When rhombohedral La₆RuIr₂Rh [#146] is calculated with r2SCAN+SOC, the DOS within ~0.4 eV of E_F is 0.541 states/eV per atom.

When the (110) face of tetragonal RhSn₄ [#142] (8.9 Å film) is calculated with r2SCAN, the average nearest-neighbour interatomic distance is 2.700 Å, the slab thickness d between the centres of the outermost atoms is 7.623 Å and the minimum atomic pair distance r_min is 2.600 Å.

We ran r2SCAN-L on monoclinic Zr₅TaAsN₅ [#8] (close pair) and found that its DOS within ~0.4 eV of E_F is 0.347 states/eV per atom.

We ran r2SCAN on Zn3In2Ge3N8 [Cmm2] and found that its unit cell dimension a is 6.512 Å, its lattice parameter b is 6.592 Å and its length of lattice vector c is 9.382 Å.